Calculated properties

NaCd2InS4 (#8)
functional: HSE06 hybrid DFT
computed band gap Eg: 2.23 eV

MgZr5Ru6 (#71), (0 0 1)-oriented surface
functional: r2SCAN meta-GGA
surface energy: 2.26 J/m²

ZrP2Se6 (#146)
functional: r2SCAN+rVV10
V/N: 27.1 Å³/atom

cubic cadmium peroxide
functional: HSE06 hybrid DFT
computed band gap Eg: 3.15 eV

murdochite-type Ni6MnO8 (Fm-3m)
functional: r2SCAN+U, quasi-harmonic to first order
mean linear thermal expansivity α (r2SCAN+U, T = 300 K): 9.1 ppm/°C
mean linear thermal expansion coefficient from 300 to 1000 K calculated with r2SCAN+U: 10.7 ppm/°C
r2SCAN+U Grüneisen parameter γ at 300 K: 1.47
isochoric thermal pressure coefficient γV at 300 K from r2SCAN with a Hubbard U correction: 4.89 MPa/K

Ca6N3IBr2 (#164)
functional: r2SCAN meta-GGA
electronic part of the relative permittivity at the r²SCAN level: 4.76

inverse spinel FeGa2O4 (#74)
functional: r2SCAN+U
B0: 201 GPa

FeSbS (#14)
functional: rev-vdW-DF2
net magnetization: 0.00 μ_B/atom

Cs2BiHgI6 (#14)
functional: r2SCAN+rVV10
formation energy: -0.96 eV/atom

LiNdSb2 (#129)
functional: r2SCAN meta-GGA
B0: 53 GPa

LiCaSb (#62)
functional: QSGW with the vertex
vertex-corrected QSGW band gap: 1.66 eV
vertex-corrected QSGW direct band gap: 1.66 eV

Ba2PdSi3 (#69)
functional: Meep, on r2SCAN
WGP ER (λ = 365 nm): 26.5 dB
WGP transmission T (λ = 365 nm): 65 %